Compound	Symmetry	Case	Method	Remark	Result
Ta₂Ru	C2/m	+2.4% strain along the [100] axis, no transverse cell relaxation	optB88-vdW	-	density of electronic states g(E) within roughly 0.2 eV on either side of the Fermi level 0.716 states/eV per atom
Nb₅Mo	P4/mmm	+5.4% [001]/[110] shear strain	AM05	-	density of electronic states g(E) within roughly 0.2 eV on either side of the Fermi level 1.186 states/eV per atom
V7Mo2	C2/m	at 4 GPa	r²SCAN	-	density of electronic states g(E) within roughly 0.2 eV on either side of the Fermi level 1.279 states/eV per atom
Na₃BrI₂	Cm	P1 site ordering	MVS	-	electron band mass 0.41 m0
RhAu8	I4/mmm	-	PET-OMat-S (machine-learned potential)	-	formation energy per atom 0.0 eV atom⁻¹
Au₂GeS₃	Imm2	-	PBEsol	doubtful	RI at 193 nm 2.063
Pb₂Si₂CGe₃	Cmm2	-	r²SCAN	-	V/N 23 Å3/atom
Ba₃Ti₂O₇	Imm2	-	PBEsol	-	formation energy per atom -3.2 eV atom⁻¹